r²SCAN shifted to the HSE06 gap + SOC gives AuTaF₆ (space group R3̄, no. 148) a static refractive index n(0) of 1.61, an ion-clamped dielectric constant of 2.61, a n(589 nm) of 1.64, a birefringence Δn at long wavelengths of 0.043, a refractive-index anisotropy at 589 nm of 0.052 and an Abbe number of 28.